First-principles data

| Formula | Space group | System | Functional | Remark | Result |
|---|---|---|---|---|---|
| Br3 Cs4 H1 | #65 | Te-on-Br substitution (site 1 of 2), doped with 16.7% tellurium | DD-RSH-CAM | doubtful | calculated widest gap near the Fermi level 3.013 eV |
| As3 B7 P2 Sb2 | #160 | - | HSE06 hybrid DFT | - | calculated widest gap near the Fermi level 1.028 eV; calculated gap between filled and empty levels 1.028 eV |
| ordered Mg0.125Cd0.875S0.5Se0.5 | #1 | - | M06-SX | - | calculated widest gap near the Fermi level 2.089 eV; calculated gap between filled and empty levels 2.089 eV |
| La3BiO7 | Cmcm | Ba substituting for La (7-fold site), 1 in 12 | DFT (PBEsol) | doubtful | calculated widest gap near the Fermi level 1.357 eV |
| potassium cadmium lead oxide K2CdPbO4 | #10 | - | DFT (PBEsol) | - | calculated widest gap near the Fermi level 1.149 eV; calculated gap between filled and empty levels 0.742 eV |
| barium manganese tungsten oxide Ba3Mn2WO9 | #164 | Pt-on-Mn substitution, 1/4 substitution | r²SCAN0 | - | calculated widest gap near the Fermi level 1.516 eV; calculated gap between filled and empty levels 1.516 eV; net spin moment of the cell 13 μB; largest spin moment on one atom 4.271 μB |
| Hf1 S2 Se6 Sn3 | #10 | - | HSE06+D3(BJ) | - | calculated widest gap near the Fermi level 0.310 eV; calculated gap between filled and empty levels 0.310 eV |
| ordered Cd0.5Zn0.5S | #25 | - | r²SCANh | - | calculated widest gap near the Fermi level 2.498 eV; calculated gap between filled and empty levels 2.498 eV |